{"formula": "monoclinic HfO2", "sg": "P21/c", "case": "Al on Hf's site next to a vacancy of O, in its lowest form at each charge", "xc": "HSE06", "remark": "the supercell may bias an open shell's anisotropy; its two charges lie on unlike sites or axes; not checked against measurements", "thermodynamic transition level ε(0/-1) relative to the valence band maximum at a hydrostatic volumetric strain of -1.5% [eV]": 4.561, "thermodynamic transition level ε(0/-1) relative to the valence band maximum at a hydrostatic volumetric strain of +1.5% [eV]": 4.618, "ε(0/-1) − E_VBM at -2% biaxial (001) strain [eV]": 4.567, "ε(0/-1) − E_VBM at +2% biaxial (001) strain [eV]": 4.607, "thermodynamic transition level ε(0/-1) relative to the valence band maximum, uniaxial stress along [100] giving -1% strain [eV]": 4.609, "thermodynamic transition level ε(0/-1) relative to the valence band maximum, uniaxial stress along [100] giving +1% strain [eV]": 4.557}
{"formula": "gaseous InMeBr2⁻", "case": "doublet, anion of: dibromo(methyl)indium", "xc": "ωB97X-D3(BJ)", "zero-point vibrational energy (ZPVE) [eV]": 0.986, "minimum harmonic frequency ω_min [cm-1]": 56, "highest harmonic vibrational frequency [cm-1]": 3150}
{"formula": "fluorinated α-Al2O3(0001), with 15.3 F per nm²", "case": "reaction Al(NMe2)* + 2 F* → Al vacancy + AlF2(NMe2)(g) at a top Al atom (originally bonded to 3 O and 3 F), 1.37 nm² cell", "xc": "ωB97M-V//r2SCAN+rVV10", "remark": "not checked against measurements", "E_des of the etch product [eV]": 3.67}
{"formula": "Sr single atom on free-standing graphene with a V_C defect whose 3 nearest-neighbour atoms are substituted by N", "case": "as adsorbed", "xc": "r2SCAN+rVV10", "Sr Bader charge [e]": 1.56, "Sr magnetic moment (Hirshfeld) [μB]": 0.00, "net spin moment [μB]": 0, "shortest Sr-N distance [Å]": 2.32}
{"formula": "molybdenum disilicide", "sg": "I4/mmm, #139", "case": "randomly located molybdenum vacancy defects (V_Mo), c = 3.2/100 per lattice site, or 10% relative to Mo sites only", "xc": "LDA on PBEsol geometries", "Fermi-level DOS per atom [states/(eV atom)]": 0.089}
{"formula": "[CeF5(H2O)]2− in water", "case": "six-coordinate octahedral, total spin 1/2", "xc": "B3LYP-D4/C-PCM with 12 explicit outer waters", "average Ce–F bond length [Å]": 2.329, "average Ce–OH₂ bond length [Å]": 2.695, "number of hydrogen bonds donated to outer-sphere water molecules": 2, "count of accepted hydrogen bonds from outer-sphere water": 10}
{"formula": "O-loss channel forming SnF2⁻ in DEA to gaseous SnOF2", "xc": "CCSD(T)//ωB97X-D3(BJ)", "remark": "not checked against measurements", "thermodynamic threshold (T = 0 K) [eV]": 0.96}
{"formula": "osmium", "sg": "P63/mmc, #194", "case": "isolated 0.43 nm thick (0001) slab, 2-atomic-layer-thick film", "xc": "RPBE on rescaled r2SCAN geometries", "remark": "this method missed its lab check on elements' work functions", "workfunction ϕ [eV]": 4.90}
{"formula": "aqueous equilibrium [La(H2O)9]³⁺ + C6H5O7³⁻ ⇌ [La(C6H5O7)(H2O)6] + 3 H2O", "case": "ligand, in any protonation state: citrate", "xc": "LC-ωPBE-D3(BJ)/SMD//B3LYP-D4 with no outer waters", "remark": "the same calculation in ωB97M-V/SMD missed its lab check; the method's mean absolute error on like measurements is 8.8 log units", "log K for binding at 25 °C": 16.3}
{"formula": "PH3/a-InGaZnO4 with 6.9 surface OH groups per nm²", "case": "intact molecule, surface coverage 0.86 nm^-2", "xc": "HSE06-D3//r2SCAN+rVV10", "remark": "not checked against measurements; one small patch, and a learned potential made the glass; the surface is metastable, as it has a lower form", "E_ads (negative for stable adsorption) [eV]": -0.52}
{"formula": "RhGe4", "sg": "P3121, #152", "case": "relaxed using the r2SCAN functional", "xc": "PBEsol", "Sharvin conductance per unit area through the (0001) plane [×10¹⁵ S/m²]": 0.319, "Sharvin conductance per unit area through the (10-10) plane [×10¹⁵ S/m²]": 0.213, "Sharvin conductance per unit area through the (11-20) plane [×10¹⁵ S/m²]": 0.211, "Sharvin conductance per unit area through the (10-11) plane [×10¹⁵ S/m²]": 0.257}
{"formula": "layered hexagonal (held flat) AlN with Mg on 25% of the cation sites and Mo on 8.33% of the cation sites", "case": "stress-free, one quasi-random Al32Mg12Mo4N48 cell", "xc": "HSE06 on r2SCAN+rVV10 geometries", "remark": "not checked against measurements; a structure wasn't relaxed in its final electronic state; a structure has almost no gap, so the k-mesh may be too coarse; sensitive to the k-mesh or electronic state", "energy referenced to the wurtzite polymorph [meV per formula unit]": 106.0}